Crystal; Case; Functional; Remark; Result
amorphous InGaZnO_x (In/Ga/Zn molar ratio 3/2/1); "O atom (bonded to 2 In and 1 Ga; 3.07 Å from the defect) at an O vacancy holding one H (charge +1; as H on metal; the missing O was bonded to 2 In, 1 Ga and 1 Zn; nearest metals Ga at 1.9 Å, Zn at 2.5 Å, In at 2.7 Å, In at 3.1 Å and In at 3.6 Å)"; HSE06 on r2SCAN geometries; "such values missed their lab check; a learned potential made the glass"; quadrupole coupling C_Q of ¹⁷O 5.54 MHz
melt-quenched amorphous InGaZnO4 (quench rate 3 K/ps); Ga atom (bonded to 4 O at 1.82 to 1.93 Å), undefected host, quenched structure no. 2; HSE06 on r2SCAN geometries; "such values missed their lab check; a learned potential made the glass"; quadrupole coupling C_Q of ⁷¹Ga 16.3 MHz
hydroxylated HfO2 (monoclinic) (-111), 2.3 terminal + 2.3 bridging OH/nm^2; reaction O-H* + SiH3(NSi2H6) → O-SiH3* + disilazane (first ligand exchange), cell cross-section 1.31 nm² parallel to the surface; r2SCAN+rVV10; "this method missed its lab check on barriers; other bonds change too"; "transition-state energy (relative to the separated reactants) -0.67 eV; reverse barrier (from the adsorbed products) 0.35 eV; overall barrier (largest rise from any state to a later one, desorption included) 0.47 eV"
B20 PdAl; cell and coordinates from the r²SCAN meta-GGA; LAK; -; product ρλ of resistivity and mean free path (constant mean free path) 18.1 ×10⁻¹⁶ Ω m²